{"compound": "AgAlW2O8", "space_group": "C2/c", "method": "PBEsol", "mean Ag-site bond distance (CN = 6) [Å]": 2.345}
{"compound": "AgCrO₂", "space_group": "C2/m, No. 12", "method": "PBE", "mean Ag-site bond distance (CN = 6) [Å]": 2.690}
{"compound": "AgFeO₂", "space_group": "C2/m, No. 12", "method": "PBEsol", "mean Ag-site bond distance (CN = 6) [Å]": 2.694}